r2SCAN+D3(BJ)-ATM run on tetragonal C24H20Si (P-42_1c), -0.5% isotropic strain within the (110) plane finished: m_e* = 1.84 m_0
DFT-PBEsol run on monoclinic CrGeF4 (C2/c) (remark: not the ground state; doubtful) finished: m_e* = 1.92 m_0